Simulation summary

Hf3CuAl3Si2 [P-62m, No. 189]
functional: DFT-PBEsol
B0: 141 GPa

Pb5C2Ge3 [Cm, No. 8]
functional: DFT-r2SCAN
mean density of states in a window of roughly ±0.2 eV centred on EF: 0.131 states/eV per atom

ordered In0.4Ga0.6As0.4Sb0.6 [R3m, No. 160], ε_biax = -1% in the (10-10) plane
functional: PET-OMAD-S (machine-learned potential)
remark: without LO-TO splitting
ω_max(Γ): 246 cm⁻¹

ordered Cd0.75Hg0.25S0.25Te0.75 [Pm, No. 6], at p = 1.5 GPa
functional: DFT-r2SCAN
computed minimum direct band gap: 0.580 eV